DFT results

[DFT-PBEsol] hydroxylated α-cristobalite SiO₂(101) (single silanols, 4.9 OH/nm²), band of the O-H stretch of weakly hydrogen-bonded OH bonded to Si (2 modes per cell) at the reacting site before the step Zn-O-H* + HfCl4 → Zn-O-HfCl3* + HCl (earlier: ZnMe2 binds at O-H and loses Me as CH4, then H2O replaces the grafted group's Me with OH, releasing CH4), A_cell = 1.6 nm² (remark: not checked against measurements; rough, from few k-points): integrated IR absorption intensity per cell, summed over both in-plane polarisations = 1100 km/mol